Calculated properties

Au3CdP6 (C2)
functional: PBEsol
mean distance from Au to its 2 nearest neighbours: 2.351 Å
mean distance from Cd to its 2 nearest neighbours: 2.495 Å

AgAuIn2N2I2 (C2)
functional: PBE
mean distance from Au to its 2 nearest neighbours: 2.091 Å

K4AgAuP2 (C2/m)
functional: PBEsol
mean distance from Au to its 2 nearest neighbours: 2.394 Å
mean distance from Ag to its 2 nearest neighbours: 2.423 Å